* Hg10 S1 Se1 Te8 in P1, neutral tellurium vacancy (V_Te) (site 3 of 8), 40-atom supercell, referenced to the pure elements: PBEsol ΔE$_f$ 1.40 eV
* monoclinic Hg$_2$S$_4$SeZn$_3$ in Cm, No. 8, (010)-oriented surface, 3.9 Å film: PBEsol ionization potential 5.81 eV
* fcc nickel, (110)-oriented surface, 6.1 Å film: EAM (force field) surface energy σ 2.05 J m⁻²; vs experimental value: Ni (Fm-3m): mean surface energy 1.9 J/m² (at high temperature, weighted wire creep)
* Sc3Sb2Te in C2/m, (100) surface, 14.5 Å film: r2SCAN+SOC surface energy σ 0.52 J m⁻²
* LaAuCu2, (11-20) film, about 9 Å thick (on the ordered crystal's own axes), with Ag for the outermost Au: HSE06 calculated energy gap 0.00 eV
* rhombohedral Pd$_4$Rh in R$\bar{3}$m, No. 166, neutral N at an interstitial site (N$_{\mathrm{i}}$), 35-atom cell: PBEsol density of states N(E) averaged over approximately E$_F$ ± 0.4 eV 1.593 states/eV per atom
* hexagonal Ag$_5$Se in P$\bar{6}$2m, No. 189, neutral Ag vacancy (VAg) (next to 10 Ag and 2 Se), 36-atom cell: HSE06 density of states N(E) averaged over approximately E$_F$ ± 0.4 eV 0.182 states/eV per atom
* orthorhombic AlCoTi in Cmcm, No. 63, (010)-oriented surface, 10.4 Å film: PBEsol surface energy σ 1.71 J m⁻²
* monoclinic Mo$_3$S$_6$Se$_4$W$_2$ in Cm, No. 8: HISS+SOC calculated min. direct gap 1.978 eV, orientationally averaged effective hole mass (harmonic average) 0.682 m_0
* cubic PuRh$_3$ in Pm$\bar{3}$m, No. 221, (111)-oriented surface, 11.4 Å film: r2SCAN density of states N(E) averaged over approximately E$_F$ ± 0.2 eV 2.409 states/eV per atom
* B2 MnPd in Pm$\bar{3}$m, No. 221, Ir at the Pd position (IrPd), 1 in 16: r2SCAN density of states N(E) averaged over approximately E$_F$ ± 0.4 eV 0.438 states/eV per atom, net spin magnetisation per cell 0.000 μB, maximum local spin moment 4.274 μB
* monoclinic Ba$_4$Br$_2$PdPt in P2/m, No. 10: LDA density of states N(E) averaged over approximately E$_F$ ± 0.4 eV 0.515 states/eV per atom